Relaxed structures from a DFT study of Na on Zn's site at the Te core of the 30° Shockley partial in ZnTe (F-43m)

They can include metastable forms and reference structures, such as a clean host or a free molecule. Learned potentials proposed many of the starting structures, and made any amorphous part.

The defect in the dipole's cell (NaTe288Zn287, charge +1), relaxed in r2SCAN:
576
Lattice="23.1802 -21.2111 1.0321 21.8721 21.2111 -1.1864 0 0 17.2967" pbc="T T T"
Te 11.888 10.146 -0.572
Zn 14.398 11.004 -0.455
Zn 29.39 11.057 -0.527
Te 29.387 13.679 -0.485
Te 16.918 6.56 -0.387
Zn 19.415 7.458 -0.351
Zn 26.928 7.521 -0.412
Te 19.41 10.114 -0.383
Te 26.907 10.153 -0.431
Zn 21.906 11.011 -0.378
Te 14.422 13.67 -0.446
Te 21.925 13.662 -0.355
Zn 16.936 14.536 -0.369
Zn 24.423 14.563 -0.385
Zn 24.52 3.977 -0.264
Te 24.453 6.615 -0.349
Te 24.473 17.21 -0.313
Zn 19.511 18.09 -0.269
Te 27.245 -0.454 -0.051
Zn 22.251 0.436 -0.077
Zn 29.675 0.504 -0.069
Te 24.946 -3.979 0.125
Zn 19.914 -3.108 0.116
Te 17.441 -4.003 0.175
Zn 27.437 -3.105 0.153
Zn 14.62 0.333 0.222
Te 15.017 -7.535 0.342
Te 32.586 -3.911 0.279
Zn 32.568 -6.605 0.372
Zn 10.013 -6.662 0.596
Zn 12.456 -3.114 0.559
Zn 35.126 -3.14 0.647
Te 9.985 -4.054 0.675
Te 40.172 -4.016 0.739
Zn 5.104 -3.087 0.812
Te 35.366 -0.45 0.941
Te 42.827 -0.462 0.894
Te 5.253 -0.434 0.925
Zn 2.782 0.456 1.012
Zn 40.366 0.451 0.952
Na 8.528 1.315 0.961
Te 12.237 -0.53 1.185
Te 40.559 3.094 1.174
Zn 5.525 3.96 1.266
Zn 35.695 4.096 1.328
Te 35.681 6.704 1.402
Zn 33.174 0.731 1.541
Te 10.686 3.211 1.464
Zn 8.098 7.506 1.476
Te 33.185 3.289 1.596
Zn 30.654 7.574 1.61
Te 30.649 10.19 1.62
Zn 13.195 3.966 1.702
Te 13.169 6.622 1.668
Te 28.193 6.644 1.746
Te 15.661 10.135 1.718
Zn 25.65 11.027 1.739
Zn 28.139 14.552 1.692
Zn 28.229 4.015 1.823
Te 20.7 6.603 1.821
Zn 15.67 7.478 1.758
Zn 23.187 7.492 1.81
Te 23.161 10.134 1.783
Zn 18.164 11.006 1.775
Te 18.182 13.661 1.794
Te 25.648 13.663 1.768
Zn 20.685 14.548 1.812
Te 18.293 3.063 1.877
Te 25.785 3.084 1.908
Zn 20.774 3.96 1.903
Te 20.736 17.199 1.884
Zn 23.242 18.105 1.861
Te 23.511 -0.455 2.11
Te 30.973 -0.439 2.121
Zn 18.611 0.44 2.103
Zn 25.972 0.447 2.09
Te 16.19 -0.522 2.184
Te 26.167 -18.106 2.269
Zn 21.194 -17.212 2.304
Te 21.186 -3.984 2.286
Te 28.737 -3.965 2.343
Zn 23.668 -3.1 2.271
Te 21.256 -14.568 2.387
Te 28.765 -14.588 2.394
Zn 23.762 -13.681 2.366
Te 23.78 -11.03 2.396
Zn 26.286 -10.158 2.413
Zn 18.789 -10.149 2.435
Te 18.76 -7.512 2.419
Te 26.275 -7.5 2.384
Zn 21.249 -6.629 2.369
Zn 28.777 -6.632 2.434
Zn 16.225 -3.162 2.366
Zn 31.245 -3.117 2.391
Zn 16.313 -13.653 2.474
Te 16.293 -11.027 2.511
Te 31.297 -11.036 2.5
Te 13.804 -4.176 2.532
Zn 33.811 -10.181 2.609
Te 33.826 -7.499 2.56
Zn 13.785 -6.784 2.552
Zn 11.279 -10.175 2.68
Te 11.27 -7.56 2.726
Zn 36.348 -6.669 2.743
Te 36.398 -3.996 2.813
Zn 8.762 -3.17 2.892
Zn 38.936 -3.13 2.906
Te 6.272 -4.033 2.961
Te 8.793 -0.572 3.123
Te 39.097 -0.466 3.098
Zn 36.668 0.504 3.127
Zn 44.085 0.451 3.064
Te 1.497 -0.449 3.156
Zn 6.396 0.364 3.25
Te 6.779 3.064 3.431
Zn 39.36 4.013 3.351
Te 36.853 3.124 3.463
Zn 9.366 3.996 3.565
Zn 34.431 7.567 3.589
Te 9.337 6.647 3.667
Zn 31.889 4.125 3.779
Te 31.927 6.726 3.756
Zn 11.871 7.454 3.812
Te 11.884 10.134 3.761
Zn 29.393 11.06 3.797
Te 29.397 13.683 3.834
Te 14.517 3.02 3.911
Te 16.936 6.587 3.934
Zn 26.931 7.523 3.913
Te 19.412 10.123 3.943
Te 26.91 10.156 3.893
Zn 14.393 10.997 3.873
Zn 21.908 11.012 3.949
Te 14.419 13.664 3.88
Zn 24.412 14.552 3.942
Te 12.495 -0.63 4.044
Te 29.492 3.121 3.992
Zn 17 3.933 4.019
Te 24.456 6.618 3.975
Zn 19.43 7.472 3.977
Te 21.917 13.658 3.971
Zn 16.933 14.533 3.957
Te 24.441 17.194 4.014
Te 22.056 3.078 4.083
Zn 24.523 3.98 4.06
Zn 19.507 18.091 4.057
Te 19.815 -0.462 4.296
Te 27.243 -0.452 4.276
Zn 14.919 0.4 4.273
Zn 22.271 0.441 4.269
Zn 29.674 0.504 4.257
Zn 24.929 -17.213 4.44
Zn 19.94 -3.105 4.449
Te 22.412 -18.111 4.456
Te 25.001 -14.563 4.523
Te 22.507 -7.503 4.537
Zn 25.003 -6.629 4.535
Te 17.475 -4.015 4.532
Te 24.944 -3.976 4.451
Zn 27.435 -3.102 4.479
Te 17.525 -14.563 4.624
Zn 20.026 -13.675 4.558
Zn 27.521 -13.698 4.556
Te 20.03 -11.032 4.594
Te 27.541 -11.036 4.58
Zn 22.528 -10.151 4.558
Te 30.057 -7.489 4.614
Zn 17.514 -6.651 4.596
Te 32.584 -3.913 4.605
Zn 12.53 -3.249 4.635
Zn 15.052 -10.19 4.704
Zn 30.052 -10.164 4.66
Te 15.041 -7.57 4.718
Zn 32.566 -6.607 4.699
Te 12.544 -11.027 4.825
Zn 10.031 -6.677 4.914
Te 10.039 -4.063 4.985
Zn 35.125 -3.14 4.973
Te 40.168 -4.019 5.064
Zn 5.069 -3.126 5.147
Te 42.825 -0.461 5.218
Te 5.096 -0.482 5.328
Te 35.366 -0.451 5.267
Zn 9.957 0.362 5.255
Zn 40.365 0.452 5.276
Zn 2.675 0.468 5.362
Te 40.554 3.096 5.5
Zn 5.529 3.966 5.606
Te 10.605 2.954 5.713
Zn 35.696 4.093 5.654
Te 35.682 6.701 5.729
Zn 8.104 7.479 5.837
Zn 33.173 0.729 5.868
Te 33.185 3.287 5.923
Zn 30.658 7.581 5.934
Te 30.656 10.199 5.944
Zn 13.163 3.807 6.03
Te 13.13 6.507 5.983
Te 15.641 10.096 6.042
Zn 28.153 14.566 6.013
Zn 28.23 4.02 6.148
Te 20.707 6.604 6.146
Te 28.196 6.649 6.071
Zn 15.631 7.426 6.079
Zn 23.192 7.496 6.136
Te 23.167 10.138 6.108
Zn 18.145 10.987 6.1
Zn 25.656 11.033 6.063
Te 18.171 13.646 6.119
Te 25.66 13.67 6.089
Zn 20.675 14.539 6.139
Te 18.3 3.07 6.206
Te 25.786 3.088 6.234
Zn 20.781 3.959 6.23
Te 20.724 17.191 6.211
Zn 23.229 18.098 6.192
Te 30.971 -0.439 6.448
Zn 18.523 0.432 6.42
Zn 25.979 0.452 6.422
Te 16.069 -0.473 6.49
Te 23.52 -0.453 6.451
Te 26.16 -18.103 6.596
Zn 21.188 -17.209 6.628
Te 21.191 -3.981 6.627
Zn 23.672 -3.099 6.603
Te 21.252 -14.565 6.712
Te 28.759 -14.586 6.722
Zn 23.758 -13.679 6.689
Te 23.776 -11.028 6.721
Zn 26.281 -10.155 6.734
Te 26.271 -7.497 6.708
Zn 21.252 -6.625 6.701
Te 28.734 -3.962 6.668
Zn 16.189 -3.117 6.666
Zn 31.243 -3.117 6.715
Zn 16.316 -13.662 6.808
Te 31.299 -11.057 6.84
Zn 18.792 -10.148 6.768
Te 18.765 -7.511 6.761
Zn 28.773 -6.629 6.756
Te 13.737 -4.039 6.831
Te 16.302 -11.038 6.858
Zn 33.807 -10.185 6.936
Te 33.825 -7.504 6.885
Zn 13.766 -6.662 6.863
Zn 11.286 -10.156 7.006
Te 11.278 -7.538 7.057
Zn 36.345 -6.671 7.068
Te 36.397 -3.998 7.138
Zn 8.784 -3.065 7.136
Zn 38.934 -3.131 7.231
Te 6.307 -4.02 7.271
Te 39.099 -0.467 7.425
Zn 6.501 0.378 7.414
Zn 44.054 0.453 7.407
Te 1.455 -0.456 7.513
Te 8.915 -0.5 7.464
Zn 36.67 0.504 7.453
Zn 39.36 4.014 7.682
Te 6.772 3.045 7.754
Te 36.854 3.124 7.79
Zn 9.364 3.774 7.908
Zn 34.433 7.573 7.912
Te 9.366 6.498 7.977
Zn 31.889 4.128 8.104
Te 31.928 6.731 8.081
Zn 11.863 7.42 8.119
Te 11.878 10.104 8.076
Zn 29.396 11.064 8.12
Zn 26.931 7.525 8.238
Te 26.913 10.158 8.217
Zn 14.385 10.983 8.192
Te 14.415 13.653 8.202
Te 29.4 13.687 8.157
Te 14.505 3.011 8.255
Te 29.492 3.124 8.317
Zn 16.983 3.931 8.337
Te 16.933 6.586 8.256
Te 24.457 6.619 8.301
Zn 19.428 7.473 8.297
Te 19.414 10.125 8.265
Zn 21.91 11.016 8.271
Te 21.924 13.664 8.293
Zn 16.927 14.528 8.281
Zn 24.422 14.561 8.261
Te 24.465 17.205 8.332
Te 12.378 -0.566 8.411
Te 22.053 3.079 8.411
Zn 24.521 3.979 8.386
Zn 19.503 18.086 8.385
Te 19.771 -0.452 8.612
Te 27.242 -0.449 8.608
Zn 22.238 0.439 8.589
Zn 29.674 0.506 8.585
Zn 14.759 0.356 8.66
Te 22.404 -18.111 8.78
Zn 24.921 -17.212 8.761
Te 24.994 -14.562 8.847
Te 17.437 -3.981 8.847
Te 24.942 -3.975 8.784
Zn 19.912 -3.094 8.774
Zn 27.433 -3.1 8.805
Zn 20.026 -13.673 8.887
Zn 27.509 -13.69 8.874
Te 20.03 -11.03 8.927
Te 27.538 -11.029 8.9
Zn 22.528 -10.148 8.886
Te 22.505 -7.5 8.869
Te 30.056 -7.482 8.934
Zn 17.498 -6.62 8.919
Zn 25.001 -6.628 8.863
Te 32.585 -3.913 8.928
Te 17.526 -14.561 8.96
Zn 30.047 -10.152 8.976
Zn 15.044 -10.146 9.023
Te 15.017 -7.519 9.027
Zn 32.567 -6.608 9.022
Zn 12.479 -3.082 9.012
Te 12.547 -11.02 9.147
Zn 10.021 -6.633 9.234
Te 10.01 -4.022 9.281
Zn 35.125 -3.142 9.297
Te 40.165 -4.023 9.39
Zn 5.095 -3.1 9.45
Te 5.184 -0.45 9.572
Te 35.367 -0.452 9.591
Te 42.816 -0.466 9.56
Zn 40.359 0.448 9.609
Zn 2.736 0.458 9.666
Te 40.557 3.091 9.826
Zn 5.517 3.978 9.891
Zn 35.697 4.101 9.979
Te 35.682 6.71 10.055
Zn 8.108 7.468 10.093
Zn 33.178 0.734 10.191
Te 10.696 2.991 10.154
Te 33.187 3.292 10.246
Te 13.156 6.576 10.312
Zn 30.657 7.582 10.258
Te 30.655 10.2 10.268
Zn 28.158 14.574 10.33
Zn 13.183 3.909 10.352
Te 28.195 6.648 10.396
Zn 15.658 7.457 10.403
Te 15.653 10.119 10.366
Te 23.168 10.141 10.431
Zn 18.156 11 10.423
Zn 25.657 11.038 10.386
Te 18.179 13.656 10.443
Te 25.665 13.677 10.412
Zn 11.151 0.33 10.501
Te 18.288 3.073 10.53
Zn 28.227 4.018 10.473
Te 20.703 6.607 10.469
Zn 23.189 7.497 10.459
Zn 20.684 14.546 10.461
Te 20.739 17.197 10.534
Zn 23.247 18.103 10.509
Te 25.782 3.086 10.56
Zn 20.769 3.961 10.555
Zn 25.955 0.449 10.747
Te 16.055 -0.463 10.84
Te 23.489 -0.451 10.778
Te 30.977 -0.437 10.77
Zn 18.508 0.434 10.761
Te 26.16 -18.105 10.914
Zn 23.654 -3.096 10.928
Zn 21.19 -17.212 10.954
Te 21.255 -14.568 11.037
Te 28.756 -14.576 11.033
Zn 23.76 -13.681 11.015
Te 23.779 -11.031 11.044
Te 26.274 -7.499 11.031
Zn 21.239 -6.617 11.026
Te 21.168 -3.971 10.952
Te 28.737 -3.96 10.99
Zn 16.171 -3.098 11.008
Zn 31.246 -3.115 11.038
Zn 16.31 -13.633 11.134
Te 31.302 -11.066 11.137
Zn 26.283 -10.157 11.058
Zn 18.784 -10.131 11.092
Te 18.746 -7.491 11.086
Zn 28.774 -6.625 11.078
Te 16.287 -11.003 11.185
Te 33.826 -7.512 11.205
Zn 13.759 -6.64 11.197
Te 13.716 -4.018 11.156
Zn 11.283 -10.152 11.323
Zn 33.81 -10.197 11.251
Te 11.275 -7.534 11.364
Zn 36.346 -6.677 11.391
Te 36.397 -4.002 11.461
Zn 8.807 -3.1 11.478
Te 6.313 -4.005 11.588
Zn 38.933 -3.135 11.557
Te 8.869 -0.466 11.643
Zn 44.087 0.449 11.727
Zn 6.443 0.485 11.707
Te 1.5 -0.451 11.827
Te 39.094 -0.47 11.754
Zn 36.668 0.504 11.778
Zn 39.361 4.013 12.001
Te 6.784 3.11 12.053
Te 36.855 3.124 12.113
Zn 9.364 3.947 12.224
Zn 34.433 7.584 12.237
Te 9.352 6.61 12.282
Zn 31.891 4.132 12.427
Te 31.93 6.735 12.405
Te 11.885 10.125 12.405
Zn 29.392 11.063 12.444
Zn 11.877 7.445 12.454
Te 26.91 10.157 12.541
Zn 14.394 10.991 12.521
Te 14.42 13.66 12.528
Te 29.392 13.687 12.48
Te 14.509 3.058 12.58
Te 29.494 3.125 12.64
Te 16.935 6.599 12.585
Te 24.452 6.616 12.625
Zn 19.432 7.478 12.624
Zn 26.927 7.523 12.562
Te 19.416 10.129 12.59
Zn 21.913 11.018 12.595
Te 21.928 13.666 12.617
Zn 16.934 14.531 12.606
Zn 24.426 14.563 12.585
Te 22.042 3.075 12.736
Zn 16.997 3.949 12.669
Zn 24.513 3.975 12.711
Te 24.472 17.208 12.656
Zn 19.512 18.088 12.707
Te 12.367 -0.486 12.872
Te 27.245 -0.451 12.921
Zn 22.205 0.435 12.925
Zn 29.675 0.507 12.903
Te 19.727 -0.448 12.969
Zn 14.791 0.44 12.99
Te 22.413 -18.113 13.104
Zn 24.929 -17.216 13.083
Te 24.944 -3.978 13.098
Zn 19.892 -3.089 13.105
Zn 27.434 -3.101 13.127
Te 25.001 -14.565 13.17
Zn 20.028 -13.674 13.207
Zn 27.516 -13.693 13.197
Te 20.033 -11.032 13.24
Te 27.541 -11.032 13.223
Zn 22.531 -10.151 13.207
Te 22.508 -7.503 13.183
Zn 25.004 -6.63 13.183
Te 17.41 -3.968 13.191
Te 32.586 -3.913 13.25
Te 17.528 -14.563 13.271
Zn 30.05 -10.157 13.281
Te 30.058 -7.485 13.251
Zn 17.481 -6.608 13.251
Zn 32.568 -6.608 13.341
Zn 12.446 -3.082 13.3
Zn 15.031 -10.109 13.359
Te 14.989 -7.472 13.381
Te 12.542 -11.007 13.472
Zn 10.023 -6.671 13.543
Te 10.012 -4.056 13.599
Zn 35.125 -3.141 13.619
Te 40.172 -4.02 13.714
Zn 5.105 -3.109 13.77
Te 5.225 -0.453 13.877
Te 35.364 -0.451 13.915
Te 42.831 -0.464 13.877
Zn 10.084 0.386 13.901
Zn 40.37 0.45 13.929
Zn 2.764 0.456 13.997
Te 40.559 3.094 14.147
Zn 5.514 3.985 14.195
Zn 35.696 4.097 14.301
Te 10.563 3.021 14.41
Te 35.682 6.706 14.375
Zn 8.095 7.519 14.42
Zn 33.173 0.732 14.513
Te 33.186 3.289 14.569
Te 13.128 6.527 14.644
Zn 30.658 7.586 14.582
Te 30.656 10.205 14.592
Zn 13.121 3.83 14.677
Te 28.197 6.65 14.718
Zn 15.633 7.43 14.734
Te 15.645 10.1 14.694
Zn 18.149 10.99 14.749
Zn 25.652 11.03 14.711
Te 25.657 13.669 14.738
Zn 28.149 14.559 14.662
Zn 28.229 4.02 14.795
Te 20.698 6.597 14.795
Zn 23.184 7.491 14.785
Te 23.163 10.134 14.755
Te 18.178 13.649 14.768
Zn 20.683 14.542 14.785
Zn 23.25 18.1 14.835
Te 18.276 3.063 14.86
Te 25.785 3.086 14.88
Zn 20.763 3.949 14.884
Te 20.741 17.195 14.858
Te 23.514 -0.457 15.08
Te 30.973 -0.44 15.092
Zn 18.411 0.423 15.117
Zn 25.974 0.45 15.062
Te 26.168 -18.106 15.241
Zn 23.665 -3.102 15.245
Zn 21.194 -17.212 15.277
Zn 23.763 -13.682 15.337
Zn 21.248 -6.627 15.342
Te 21.182 -3.983 15.26
Te 28.737 -3.965 15.312
Zn 16.129 -3.082 15.344
Te 15.915 -0.445 15.253
Te 21.257 -14.568 15.358
Te 28.76 -14.573 15.365
Zn 16.314 -13.653 15.446
Te 23.781 -11.031 15.367
Zn 26.286 -10.158 15.382
Zn 18.792 -10.145 15.407
Te 18.759 -7.508 15.391
Te 26.275 -7.501 15.353
Zn 28.777 -6.632 15.399
Zn 31.246 -3.117 15.361
Te 16.298 -11.027 15.482
Te 31.296 -11.028 15.461
Te 33.827 -7.496 15.529
Zn 13.717 -6.546 15.548
Zn 33.811 -10.175 15.575
Te 13.63 -3.892 15.555
Zn 11.286 -10.141 15.653
Te 11.262 -7.518 15.702
Zn 36.349 -6.667 15.714
Te 36.399 -3.994 15.784
Zn 8.795 -3.172 15.787
Te 6.296 -4.021 15.921
Zn 38.937 -3.13 15.878
Te 9.019 -0.592 16.024
Zn 6.564 0.365 15.996
Zn 44.096 0.451 16.046
Te 1.511 -0.454 16.145
Te 39.097 -0.466 16.072
Zn 36.668 0.505 16.099
Zn 39.362 4.012 16.324
Te 6.793 3.096 16.374
Te 36.854 3.125 16.436
Zn 9.402 4.026 16.577
Te 9.347 6.669 16.598
Zn 34.431 7.572 16.558
Te 31.927 6.73 16.727
Zn 31.889 4.127 16.75
Zn 11.882 7.472 16.772
Te 14.447 2.969 16.915
Te 29.492 3.122 16.963
Zn 16.944 3.893 16.988
Te 22.052 3.074 17.057
Te 19.789 -0.466 17.233
Te 22.416 -18.112 17.427
Zn 24.932 -17.213 17.412
Te 25.002 -14.564 17.496
Zn 20.029 -13.676 17.53
Zn 27.518 -13.693 17.532
Zn 22.532 -10.153 17.53
Te 22.51 -7.505 17.507
Zn 25.006 -6.632 17.507
Te 17.527 -14.564 17.594
Te 20.033 -11.034 17.563
Te 27.542 -11.032 17.551
Zn 15.042 -10.162 17.649
Zn 30.049 -10.151 17.619
Te 30.057 -7.481 17.581
Zn 17.501 -6.64 17.556
Te 12.542 -11.021 17.791
